Computed values

## Sc2Mg2Cu2AgZn (P-4m2)
DFT-r2SCAN results
formation energy from the elements: -0.24 eV per atom

## Ti₂Ru₄Ga₃ (#164)
DFT-r2SCAN results
ε2^inter(3 eV): 31
ε2^inter(5 eV): 11

## Ba5La3S8 (R-3m)
r²SCAN+rVV10 results
ρλ product along the least favorable axis: 25.9 ×10⁻¹⁶ Ω m²

## SrCoTeO₆ (#5)
r²SCAN+U results
average net Bader charge per Sr atom: 1.72 e
average net Bader charge per Co atom: 1.70 e
average net Bader charge per Te atom: 3.40 e
average net Bader charge per O atom: -1.14 e